| Crystal | Symmetry | Functional | Result |
|---|---|---|---|
| Co4 P4 Sc3 | Immm | r²SCAN | largest spin moment within a sphere 0.54 μB; best other order less best altermagnet -2.6 meV per magnetic atom |
| Cr1 K1 O8 Se2 | C2/m | r²SCAN | largest spin moment within a sphere 2.39 μB |